According to MACE-MPA-0 (machine-learned potential), the (110) face of monoclinic Al₃CoNiPt (C2/m, No. 12) (thickness t = 14.6 Å) has a specific surface energy of 1.52 J/m^2.
At the r2SCAN+D3(BJ) level, the (010) face of orthorhombic Ge₂Si₂WZr (Amm2, No. 38) (thickness t = 9.5 Å) (remark: doubtful: it includes the strain energy of another functional's geometry) shows a specific surface energy of 1.88 J/m^2.
At the PET-OMat-S (machine-learned potential) level, the (112̄0) face of trigonal ordered ZnS₀.₅Se₀.₅ (P3m1, No. 156) (thickness t = 7.9 Å) shows a specific surface energy of 0.30 J/m^2.
At the PET-MAD-S 1.6 (machine-learned potential) level, the (112̄0) face of rhombohedral AsISn₂ (R3̄m, No. 166) (thickness t = 6.4 Å) shows a specific surface energy of 0.43 J/m^2.
According to CHGNet 0.3.0 (machine-learned potential), the (100) face of marcasite P₂Ru (thickness t = 12.8 Å) has a specific surface energy of 1.09 J/m^2.
According to DFT-LDA, the (010) face of monoclinic ordered Sb₂S₁.₅Te₁.₅ (C2/m, No. 12) (thickness t = 8.1 Å) has a specific surface energy of 0.40 J/m^2.
According to GGA-PBEsol, the (110) surface of CoNi2Cu (Pmm2) (6.0 Å film) has a specific surface energy of 2.14 J/m^2.
According to PW91, the (100) face of orthorhombic FeNi₃ (Pmmn, No. 59) (thickness t = 4.0 Å) (remark: doubtful: it includes the strain energy of another functional's geometry) has a specific surface energy of 2.22 J/m^2.
According to GGA-PBEsol, the (100) face of tetragonal As₂CdHfO₈ (I4̄m2, No. 119) (thickness t = 10.3 Å) has a specific surface energy of 0.51 J/m^2.
According to PET-MAD-S 1.6 (machine-learned potential), the (110) surface of zinc-blende ZnS (F-43m) (5.7 Å film) has a specific surface energy of 0.58 J/m^2.
According to revPBE, the (001) surface of Au (Fm-3m) (14.6 Å film) (remark: doubtful: it includes the strain energy of another functional's geometry) has a specific surface energy of 1.02 J/m^2. When Au (Fm-3m) is measured, the mean surface energy is 1.41 J/m² (at melting point, in vacuum, zero creep).
At the WC level, the (100) face of orthorhombic Mo₂Nb (Fmmm, No. 69) (thickness t = 6.4 Å) (remark: doubtful: it includes the strain energy of another functional's geometry) shows a specific surface energy of 3.61 J/m^2.